{"formula": "cubic MgGa3O", "sg": "Pm-3m", "xc": "LDA", "lowest zone-centre optic mode frequency (negative when imaginary) [1/cm]": -173.0}
{"formula": "Ti4ZrC4", "sg": "I4/m", "xc": "r²SCAN", "atomic volume [Å³ per atom]": 12}
{"formula": "Ba3As2Sb", "sg": "P-62m", "xc": "r2SCAN+D3(BJ)", "atomic volume [Å³ per atom]": 38}
{"formula": "tetragonal Si3C", "sg": "P-4m2", "case": "biaxial ε∥ = +1.6%, (001) plane", "xc": "PBEsol+D3(BJ)", "remark": "doubtful", "intraband plasma frequency ωp (E ∥ c) [eV]": 1.392}
{"formula": "rhombohedral CsIF6 (cesium hexafluoroiodate(V))", "sg": "R-3m", "xc": "HISS+SOC", "calculated smallest direct gap [eV]": 5.285}
{"formula": "cubic LiHfIrGe", "sg": "F-43m", "xc": "GGA-PBEsol", "lowest zone-centre optic mode frequency (negative when imaginary) [1/cm]": 165.1, "lattice thermal conductivity (κxx + κyy + κzz)/3 at room temperature [W/m·K]": 12.69, "mean κ_lat of the monoisotopic crystal at room temperature [W/m·K]": 13.18, "one-third of the trace of the high-frequency dielectric tensor": 16.63, "isotropically averaged refractive index n(λ → ∞)": 4.078, "birefringence (ne − no)": 0.000}
{"formula": "HfZrZnAg", "sg": "P4mm", "xc": "PET-MAD-S 1.6 (machine-learned potential)", "remark": "doubtful: it relaxed to a cell whose proportions differ from the given one's by over 8%", "atomic volume [Å³ per atom]": 19}
{"formula": "orthorhombic Y2RuNiZn", "sg": "Imm2", "xc": "mBEEF", "average DOS within approximately ±0.2 eV of the Fermi level [states/eV per atom]": 0.619}
{"formula": "Mg3In2O6", "sg": "R3m", "xc": "HSE", "calculated smallest direct gap [eV]": 3.159}
{"formula": "orthorhombic Co2RhNi3Sc6", "sg": "Immm", "xc": "r²SCAN", "crystallographic density Dx [g/cm^3]": 5.939, "mean NN distance [Å]": 2.700, "a [Å]": 4.454, "lattice parameter b [Å]": 6.268, "lattice constant c [Å]": 13.35, "⟨d⟩ from the Sc site to its 14 NNs [Å]": 2.903}
{"formula": "orthorhombic Sc2ZrGa", "sg": "Pmmm", "xc": "GGA-PBEsol", "lowest zone-centre optic mode frequency (negative when imaginary) [1/cm]": 123.1}
{"formula": "orthorhombic Hf2NbIrO8", "sg": "Cmm2", "xc": "r²SCAN", "enthalpy of formation [eV atom⁻¹]": -2.8}